Compound	Symmetry	Case	Method	Remark	Average electron effective mass [mₑ]
Ga3InSb4Se4	Cm, no. 8	-	rVV10	-	0.26
Ga2AlAs2P	Cm	-	r²SCAN	doubtful	0.19
ordered Sc0.875Ga0.125N	P4/mmm, no. 123	-	r²SCAN	-	0.25
Cd4Mg3Se2Te5	R3m	-	r²SCAN	-	0.17
Ag2Al2SSe3	C2, no. 5	-	SOGGA11	-	0.22
PbS4Sn2Zn	Cm, no. 8	-	HSE06	-	0.39
Li2ZnSnS3Se	P1	-	PBEsol	-	0.32
Br3Cl3Cs2InNa	Fmm2, no. 42	-	TM	-	0.38
Ca6OSSi2	C2/m, no. 12	-	LDA	-	0.19
K2LiNaTe2	P-4m2, no. 115	-	LDA	-	0.22
Al2As5Ga2In	Imm2, no. 44	-	r²SCAN	-	0.08
OsSb4	C2221, no. 20	-	r²SCAN	-	0.56
BeLiP	P4/nmm, no. 129	+1.5% uniaxial strain along [001], other dimensions held	LDA (VWN)	-	0.32
AuCu3I4	P-43m, no. 215	-	r²SCAN	-	0.16
MgSiAs2	Cm	-	r²SCAN	-	0.29
LiN3	R-3m, no. 166	-	mBJ	-	2.63
ordered In0.5Al0.5Se	P-1, no. 2	-	LDA	-	0.19
C8CsKN6	Cm, no. 8	-	AM05	doubtful	4.82
AlCa2GeP	P21/m, no. 11	-	HSE06	-	0.26
Ba2SeSr2Te7Ti2	P1, no. 1	-	r²SCAN	-	1.64
SnBiO2Cl	I4mm	-	LDA	-	0.25
CsKTe	F-43m, no. 216	-	mBEEF	-	0.35
KCu3S2	P-3m1	-	HLE16	-	0.89
Rb2NbSeBr3F2	Fmm2	-	HISS	-	1.78
Mg2AgGaS4	I-42m	-	PBEsol	-	0.21
Cu2InGaO4	C2/m	-	PBEsol	-	0.46
AlN4ScY2	Pmmm, no. 47	-	SCAN+rVV10	-	0.27
Bi3Rh4SbZr4	P-43m, no. 215	-	r²SCAN	-	1.53
MgTe4Y2	R-3m, no. 166	-	r²SCAN+D3(BJ)	-	0.45
F4LaRb	P4/mmm, no. 123	-	r²SCAN	-	3.23
Cd3SnSeTe3	R3m	-	PBEsol	-	0.20
LaNbS4	I41/a, no. 88	-	r²SCAN+D3(BJ)	doubtful	1.81